Calculated properties

Within r2SCAN+rVV10, Pb3SnCl8 (C2) is found to have a shortest Sn–Cl bond length of 2.59 Å and a shortest Pb–Cl bond length of 2.72 Å.

ordered Sn₃PSe₁.₅S₀.₅ (C2/m) was studied in r2SCAN+rVV10, where its shortest Sn–P bond length equals 2.79 Å, its shortest Sn–S bond length equals 2.85 Å and its shortest Sn–Se bond length equals 2.87 Å.

SrGaNbO₅ (C2/c) was studied in r2SCAN meta-GGA, where its shortest Ga–O bond length equals 1.84 Å, its shortest Nb–O bond length equals 1.96 Å and its shortest Sr–O bond length equals 2.48 Å.

CsFeInF₆ (C2) was studied in r2SCAN+U, where its shortest Fe–F bond length equals 2.07 Å, its shortest In–F bond length equals 2.08 Å and its shortest Cs–F bond length equals 3.01 Å.